Relaxed structures from a DFT study of interstitial O near the interface of monoclinic HfO2(001) on amorphous SiO2

They can include metastable forms and reference structures, such as a clean host or a free molecule. Learned potentials proposed many of the starting structures, and made any amorphous part.

A periodic cell (Hf100O357Si78, charge -1, net moment 1 μB), relaxed in HSE06:
535
Lattice="11.5873 11.5557 0 -11.3424 11.5557 0 0 0 26.6217" pbc="T T T"
O 0.647 15.619 0.046
O -0.675 1.63 0.117
O 2.881 8.628 0.113
O -3.512 8.839 0.103
O 7.915 8.793 0.088
O 3.465 11.323 0.103
O -0.851 13.368 0.106
O 2.97 20.159 0.06
O 0.457 4.112 0.176
O 1.194 6.738 0.226
O 1.269 18.26 0.177
O -5.13 15.696 0.313
O 6.27 15.708 0.316
O 0.589 9.32 0.507
O 2.912 13.855 0.514
O -1.679 16.858 0.511
O 0.697 20.831 0.518
O -1.864 5.328 0.591
O -3.956 11.845 0.646
O 7.647 11.832 0.63
O -6.002 7.022 0.745
Hf -5.869 11.432 0.719
Hf 5.763 11.432 0.669
O 5.398 6.987 0.905
Hf 3.679 18.344 0.936
Hf 3.472 6.749 1.012
Hf -1.462 9.012 0.964
Hf -1.358 20.572 0.951
Hf 0.901 13.786 1.221
Hf 1.013 2.263 1.341
Hf -3.714 4.493 1.261
Hf -3.538 16.056 1.254
Hf -2.263 12.346 1.4
Hf 9.36 12.377 1.373
Hf 4.85 14.75 1.392
Hf -9.078 10.098 1.508
Hf -6.506 14.801 1.528
Hf 0.121 5.601 1.626
Hf 2.432 10.112 1.555
Hf 0.253 17.141 1.578
Hf -4.632 7.988 1.677
Hf 6.81 8.005 1.686
O 3.57 4.84 1.789
O -10.196 11.799 1.767
O 1.327 11.877 1.781
O -3.001 14.252 1.825
O 8.486 14.254 1.781
O 3.747 16.465 1.762
O -5.575 9.724 1.885
O 5.862 9.762 1.89
O -0.829 7.378 2.025
O -0.719 18.907 1.993
O -8.297 13.628 2.126
O -1.345 10.693 2.387
O 10.15 10.699 2.378
O -5.758 13.035 2.43
O 5.614 13.011 2.361
O -3.722 6.168 2.493
O -8.17 8.359 2.545
O 1.037 15.338 2.538
O -3.577 17.755 2.459
O 3.311 8.401 2.596
O 0.946 3.862 2.654
O -2.848 8.671 2.723
O 8.624 8.696 2.712
O -7.543 10.978 2.668
O -0.511 13.31 2.74
O -0.611 1.771 2.766
O 1.735 6.346 2.796
O 3.852 10.985 2.808
O -4.967 15.621 2.837
O 6.443 15.569 2.833
O 1.803 17.834 2.812
O 3.674 14.417 3.227
O -1.02 16.678 3.224
O -1.133 5.14 3.269
O 1.247 9.755 3.266
O -3.169 12.129 3.308
O 8.325 12.142 3.272
O 1.407 21.298 3.292
O -5.578 7.584 3.487
O 5.974 7.656 3.558
Hf -11.121 11.553 3.639
Hf 0.335 11.571 3.646
Hf -1.966 6.986 3.724
Hf -6.625 9.36 3.71
Hf -4.196 13.845 3.719
Hf 7.297 13.841 3.677
O -7.394 14.687 3.667
Hf 2.748 16.183 3.688
Hf -1.845 18.544 3.697
Hf 2.618 4.693 3.769
Hf 4.854 9.383 3.758
Hf -7.413 12.647 3.96
Hf 4.101 12.625 4.037
Hf 1.785 7.979 4.137
Hf -2.796 10.305 4.097
Hf 8.679 10.327 4.082
Hf 1.902 19.492 4.119
Hf -0.588 3.357 4.177
Hf -5.139 5.695 4.182
Hf -0.483 14.919 4.155
Hf -5.009 17.292 4.185
O 4.327 5.598 4.443
O -9.416 12.393 4.39
O 2.061 12.358 4.416
O -2.602 3.065 4.511
O -4.808 10.036 4.453
O 6.669 10.098 4.453
O -2.474 14.61 4.523
O 4.451 16.948 4.48
O -0.224 7.58 4.574
O -0.11 19.125 4.558
O -0.918 10.567 5.044
O 10.552 10.56 5.043
O 6.001 12.9 5.035
O -3.241 5.95 5.137
O -7.815 8.255 5.146
O -5.471 12.867 5.059
O 1.432 15.202 5.099
O -3.111 17.508 5.124
O 1.335 3.646 5.157
O 3.652 8.293 5.181
O -7.111 10.735 5.289
O -0.187 13.034 5.339
O -0.309 1.482 5.356
O 2.065 6.091 5.415
O -2.502 8.398 5.379
O 4.396 10.751 5.364
O -4.742 15.352 5.385
O 6.737 15.358 5.398
O 2.195 17.635 5.409
O -2.383 19.958 5.37
O 1.372 9 5.931
O -3.186 11.3 5.931
O 8.297 11.325 5.923
O 3.726 13.619 5.905
O 1.493 20.513 5.923
O -0.955 4.391 5.982
O -7.744 13.49 5.975
O -0.837 15.951 5.961
O -5.504 6.607 6.051
O 5.98 6.586 6.094
Hf 1.602 1.742 6.301
Hf -0.601 8.633 6.344
Hf -5.2 10.99 6.263
Hf 6.304 10.988 6.297
Hf 1.719 13.31 6.279
Hf -2.86 15.628 6.341
Hf -0.482 20.189 6.331
Hf -2.975 4.073 6.351
Hf 3.949 6.395 6.378
Hf 4.056 17.927 6.366
Hf -8.356 9.665 6.721
Hf -1.441 11.986 6.704
Hf 10.039 11.989 6.711
Hf -6.039 14.304 6.694
Hf 5.449 14.328 6.715
Hf 0.781 5.072 6.81
Hf -3.763 7.366 6.794
Hf 3.121 9.684 6.755
Hf 0.899 16.634 6.782
Hf -3.622 18.926 6.795
O -9.369 11.423 7.022
O 2.146 11.467 7.05
O 4.32 4.527 7.087
O -4.753 9.139 7.096
O 6.723 9.143 7.101
O -2.374 13.802 7.129
O 9.098 13.806 7.141
O 4.494 16.105 7.145
O -0.143 6.869 7.246
O -0.028 18.422 7.233
O -0.583 10.294 7.644
O -0.464 21.842 7.646
O 1.655 3.359 7.742
O -5.129 12.616 7.663
O 6.339 12.628 7.662
O 1.778 14.925 7.712
O -2.888 5.671 7.784
O -7.459 7.971 7.758
O 4.012 7.982 7.778
O -2.763 17.227 7.771
O -6.688 10.54 7.902
O 4.797 10.538 7.941
O 0.228 12.86 7.947
O 0.109 1.298 7.966
O 2.457 5.939 8.043
O -2.105 8.206 8.038
O -4.318 15.199 7.984
O 7.151 15.196 8.002
O 2.575 17.485 8.038
O -1.981 19.762 8.039
O 2.016 9.319 8.515
O -2.509 11.652 8.521
O 8.953 11.65 8.524
O 4.409 14.002 8.54
O 2.144 20.866 8.507
O -0.302 4.72 8.637
O -7.028 14.021 8.557
O -0.18 16.275 8.619
O -4.799 7.049 8.683
O 6.687 7.06 8.694
Hf -5.797 8.822 8.919
Hf 5.679 8.823 8.942
Hf -10.373 11.113 8.872
Hf 1.09 11.129 8.872
Hf -3.437 13.44 8.888
Hf 8.041 13.441 8.904
Hf 3.326 4.218 8.966
Hf 3.448 15.775 8.969
Hf -1.231 6.525 9.072
Hf -1.106 18.076 9.065
Hf -6.634 12.166 9.271
Hf 4.831 12.17 9.286
Hf 0.167 2.9 9.385
Hf -4.361 5.22 9.439
Hf -2.085 9.848 9.352
Hf 9.385 9.848 9.358
Hf 0.284 14.461 9.368
Hf -4.235 16.774 9.421
Hf 2.615 19.119 9.445
Hf 2.495 7.569 9.455
O -8.635 11.844 9.644
O -4.072 9.546 9.724
O 7.4 9.554 9.734
O 2.834 11.826 9.668
O -6.245 16.484 9.839
O -1.823 2.45 9.88
O 0.533 7.117 9.927
O -1.704 14.006 9.86
O 5.221 16.46 9.864
O 0.653 18.668 9.922
O -0.207 10.144 10.2
O -0.083 21.696 10.205
O 2.03 3.193 10.317
O -4.751 12.403 10.251
O 6.714 12.412 10.258
O 2.145 14.745 10.305
O -2.501 5.39 10.412
O -7.039 7.748 10.387
O 4.43 7.754 10.393
O -2.377 16.935 10.385
O -6.33 10.24 10.495
O 5.146 10.241 10.518
O 0.591 12.557 10.547
O -4.011 14.856 10.52
O 7.463 14.86 10.538
O 0.471 1 10.56
O 2.836 5.611 10.637
O 2.957 17.164 10.636
O -1.766 7.917 10.739
O -1.646 19.467 10.742
O 2.113 8.841 11.116
O -2.493 10.952 11.139
O 8.977 10.96 11.146
O -7.02 13.173 11.066
O 4.444 13.19 11.071
O 2.232 20.39 11.107
O -0.207 3.875 11.266
O -0.089 15.434 11.25
O -4.75 6.129 11.522
Hf -9.013 12.775 11.521
Hf 2.447 12.774 11.522
O -4.621 17.683 11.52
Hf -2.243 3.634 11.593
Hf 4.717 5.937 11.615
Hf -4.402 10.461 11.593
Hf 7.068 10.466 11.607
Hf -2.128 15.188 11.568
Hf 4.831 17.489 11.624
Hf 0.119 8.251 11.715
Hf 0.237 19.805 11.713
Hf -0.706 11.535 11.826
Hf 10.764 11.536 11.841
Hf -5.21 13.758 11.784
Hf 6.256 13.766 11.796
Hf -7.611 9.467 11.884
Hf 3.857 9.475 11.898
Hf 1.561 4.598 12.035
Hf 1.676 16.154 12.027
O -8.455 11.136 12.326
O 3.025 11.15 12.345
Hf -3.052 7.035 12.386
O -3.94 8.763 12.375
O 7.526 8.768 12.384
Hf -2.932 18.593 12.394
O -6.33 15.42 12.472
O 5.134 15.421 12.495
O 1.468 6.874 12.577
O 1.582 18.428 12.575
O -0.444 9.841 12.709
O -0.32 21.392 12.712
O -1.704 13.207 12.786
O 9.759 13.206 12.808
O 2.664 14.453 12.845
O 2.548 2.896 12.853
O -4.137 12.229 12.871
O 7.325 12.234 12.882
O -7.465 7.716 12.998
O 4.012 7.712 12.995
O -3.725 14.629 13.029
O 7.739 14.631 13.048
O -2.109 4.942 13.101
O -6.016 10.517 13.076
O 5.454 10.512 13.091
O -2.001 16.508 13.066
O -0.979 7.071 13.187
O -10.651 12.211 13.17
O 0.809 12.206 13.156
O -0.86 18.627 13.197
O 3.297 5.392 13.269
O 3.409 16.951 13.272
Si -7.336 14.678 13.536
Si 4.118 14.67 13.541
Si 2.727 6.883 13.586
O -6.554 13.169 13.594
O 4.902 13.163 13.602
Si -3.091 13.262 13.63
Si 2.836 18.442 13.59
O 0.481 4.784 13.662
Si 8.37 13.263 13.65
O 0.591 16.334 13.65
Si -0.872 5.581 13.948
Si -0.767 17.125 13.931
Si -6.308 11.621 14.224
Si 5.148 11.615 14.234
O 1.608 9.819 14.266
O 1.72 21.378 14.282
O -3.402 6.923 14.367
O -3.281 18.477 14.376
Si -10.644 11.281 14.48
Si 0.817 11.271 14.463
O 2.322 7.403 15.064
O -0.685 10.996 15.059
O 10.779 11.012 15.065
O -7.549 11.088 15.068
O 3.913 11.072 15.079
O -7.418 15.088 15.052
O 4.008 15.073 15.057
O 2.421 18.962 15.068
O -3.139 13.239 15.253
O 8.312 13.235 15.274
O -5.201 11.806 15.373
O 6.253 11.802 15.384
Si 1.622 8.791 15.531
O -0.978 16.871 15.521
O -1.048 5.375 15.55
O -2.499 9.08 15.581
O 8.975 9.086 15.557
Si 1.744 20.358 15.552
O -9.841 11.952 15.741
O 1.616 11.951 15.721
Si -3.25 7.639 15.783
Si -3.104 19.198 15.787
O 0.076 8.62 15.94
Si -1.104 9.744 16.009
O 0.207 20.217 16.009
Si -0.993 21.325 16.022
Si -4.44 12.937 16.221
Si 7.002 12.937 16.234
Si -8.559 11.131 16.309
Si 2.887 11.125 16.305
O -4.707 7.85 16.427
O -5.331 14.287 16.443
O 6.113 14.291 16.435
O 6.796 7.827 16.468
Si -6.721 15.136 16.493
Si 4.72 15.133 16.49
O -8.976 9.595 16.678
O 2.454 9.593 16.677
O 4.791 5.152 16.803
O 4.887 16.706 16.787
O -2.464 6.848 16.99
O -2.275 18.432 16.98
Si -1.221 5.827 17.09
Si -1.087 17.346 17.058
O -1.197 10.286 17.509
O 10.183 10.338 17.506
O -7.805 14.518 17.504
O 3.646 14.514 17.512
O 0.317 18.007 17.51
O 0.122 6.571 17.6
O -7.924 11.878 17.578
O 3.512 11.873 17.578
O -6.894 7.691 17.684
O 4.579 7.697 17.669
O -4.101 12.314 17.67
O 7.305 12.325 17.697
Si -5.388 8.311 17.799
Si 6.092 8.287 17.828
Si 4.185 6.143 17.938
O -5.155 9.898 17.882
O 6.333 9.872 17.913
Si 4.333 17.684 17.957
O 2.599 5.998 18.087
O -1.442 4.658 18.237
O -1.355 16.205 18.219
O 2.762 17.505 18.191
Si 3.186 13.246 18.379
Si -8.247 13.251 18.384
O 1.522 1.717 18.713
Si -4.41 11.078 18.7
Si 7.02 11.084 18.729
O 1.613 13.277 18.704
Si 1.196 6.364 18.778
Si 1.309 17.868 18.768
Si -1.384 10.559 19.072
Si 10.045 10.601 19.076
O -4.805 7.699 19.196
O 6.625 7.652 19.236
O 4.909 5.655 19.293
O 5.143 17.194 19.262
O -2.981 10.665 19.354
O 8.456 10.727 19.4
O -0.591 11.908 19.44
O 10.869 11.936 19.43
O 1.348 7.707 19.642
O 1.381 19.241 19.586
Si -0.743 4.368 19.708
O 0.664 5.172 19.727
O -7.329 13.303 19.694
O 4.081 13.289 19.703
Si -0.676 15.906 19.694
O 0.73 16.71 19.734
Si 0.4 1.456 19.856
O -0.703 9.367 19.934
O -5.464 11.429 19.86
O 5.926 11.393 19.871
Si 0.5 13.013 19.853
O -0.635 20.937 19.908
O -0.424 2.825 20.019
O -0.354 14.362 19.997
Si -5.305 6.436 20.07
Si 6.092 6.391 20.099
O -4.029 16.936 20.343
O -4.054 5.479 20.353
O -9.677 10.082 20.373
Si 0.742 8.905 20.512
O 1.828 10.117 20.47
Si 0.807 20.444 20.467
Si -6.507 12.334 20.686
Si 4.931 12.352 20.696
O -1.612 16.366 20.931
O -1.657 4.859 20.952
O -10.143 12.5 21.188
O 1.301 12.549 21.203
O -6.007 6.831 21.485
O 5.43 6.77 21.535
Si -9.251 11.163 21.517
O -7.653 11.467 21.458
O 5.957 13.285 21.507
Si -3.12 5.022 21.588
Si 2.193 11.235 21.599
O 3.795 11.557 21.57
O -5.543 13.224 21.607
Si -3.074 16.513 21.576
O -6.169 15.698 22.042
O 5.362 15.761 21.992
O 0.632 20 22.016
O 0.562 8.467 22.063
O -3.644 15.11 22.208
O 7.88 15.153 22.157
Si 6.379 14.561 22.378
Si -5.144 14.514 22.473
Si 4.991 5.646 22.621
Si 5.155 17.263 22.57
O -3.165 6.192 22.732
O -3.094 17.712 22.689
O -9.669 10.48 22.93
O 1.7 10.608 23.03
O 3.657 17.373 23.099
O 3.507 5.813 23.165
Si 0.742 9.324 23.422
Si 0.851 20.87 23.368
O -5.474 5.853 23.86
O 6.186 14.019 23.898
O -5.36 17.315 23.894
O -0.572 21.438 23.851
Si -4.083 6.622 24.02
O -0.705 9.788 23.951
O -5.328 14.014 24.008
Si -3.983 18.115 24.001
O 7.039 8.114 24.26
O -4.372 8.185 24.272
O -1.196 12.234 24.325
O 8.258 10.322 24.435
O 10.078 12.303 24.373
O -7.718 12.749 24.437
O -0.112 14.518 24.417
O 1.829 16.199 24.351
O -0.027 2.838 24.502
O 1.612 4.817 24.463
O -3.203 10.419 24.492
Si 3.164 5.145 24.614
O 1.344 8.414 24.609
O 3.66 12.972 24.596
Si 3.334 16.709 24.551
O 1.389 19.944 24.578
Si 9.762 10.76 24.747
O -0.63 17.036 24.74
O -0.877 5.306 24.81
Si -1.671 10.754 24.794
Si -6.651 13.897 24.936
Si 4.935 13.975 24.897
O -7.359 15.331 24.87
O 4.267 15.43 24.907
O -10.299 11.955 25.066
Si 0.451 15.892 25.06
Si -0.259 1.397 25.159
Si 0.31 4.265 25.167
Si -0.247 13.148 25.213
Si -4.208 9.434 25.314
Si 7.254 9.369 25.276
O -3.188 17.567 25.303
O -3.355 6.048 25.351
Si -8.794 12.349 25.603
O 5.96 10.205 25.712
O 1.26 12.627 25.683
O 3.561 17.742 25.708
O 3.513 6.134 25.787
Si -1.8 6.169 25.803
O -5.531 10.219 25.758
Si -1.645 17.764 25.757
O -1.294 7.668 26.008
Si 2.897 12.644 25.992
O -1.2 19.272 25.98
Si 1.382 8.217 26.207
Si 1.465 19.745 26.174
O 9.943 10.695 26.364
O -1.517 10.754 26.41
O 5.348 13.383 26.367
O -9.151 13.712 26.387
O -6.33 13.417 26.475
O -8.11 11.263 26.617
